Computed values

Mo6SnSe8 (R-3), neutral Mo vacancy, 30-atom cell, from the pure elements / r2SCAN / E_form: 2.17 eV
MgNiRh2 (I-4m2), neutral magnesium-on-rhodium antisite (Mg_Rh) (site 1 of 2), 32-atom supercell, elemental reference states / WC (remark: doubtful: it includes the strain energy of another functional's geometry) / E_form: -0.25 eV
CMo3N5Nb3 (P3m1), neutral niobium vacancy (V_Nb) (site 3 of 3), 48-atom supercell, elemental reference states / HSE06 (remark: doubtful: it includes the strain energy of another functional's geometry) / E_form: 1.63 eV
AlO6Sr2Ti (Fm-3m), neutral oxygen vacancy (V_O), 40-atom supercell, elemental reference states / PBEsol / E_form: 0.31 eV
CaAu4Al8Si (P4mm), neutral Au-on-Al antisite (site 1 of 4), 28-atom cell, from the pure elements / HSE06 (remark: doubtful: it includes the strain energy of another functional's geometry) / E_form: -0.05 eV
C3Hf2Ta2 (R3m), neutral hafnium self-interstitial (Hf_i), 28-atom supercell, elemental reference states / r2SCAN / E_form: 8.60 eV
Hf10PtSb5 (C2), neutral hydrogen interstitial (H_i), 32-atom supercell, elemental reference states / HSE06 (remark: doubtful: it includes the strain energy of another functional's geometry) / E_form: -0.71 eV
Pd2Te3 (R-3m), neutral tellurium vacancy (V_Te) (6-fold site), 35-atom host supercell, Pd-rich regime / HSE06 (remark: doubtful: it includes the strain energy of another functional's geometry) / E_form: 0.72 eV
ordered Cd0.75Zn0.25Se0.75Te0.25 (Pmm2), neutral zinc vacancy (V_Zn), 32-atom supercell, elemental reference states / r2SCAN+rVV10 (remark: doubtful: it includes the strain energy of another functional's geometry) / E_form: 3.07 eV
CdNa2O4Pb (P2/m), neutral sodium vacancy (V_Na) (site 2 of 2), 32-atom supercell, elemental reference states / PBEsol / E_form: 3.60 eV
CrGaPd14 (P4/mmm), neutral boron interstitial (B_i), 32-atom supercell, elemental reference states / PBEsol / E_form: -0.94 eV
InN7Sc5Y (Cm), neutral lithium interstitial (Li_i), 28-atom supercell, elemental reference states / MACE-MPA-0 (machine-learned potential) / E_form: 2.00 eV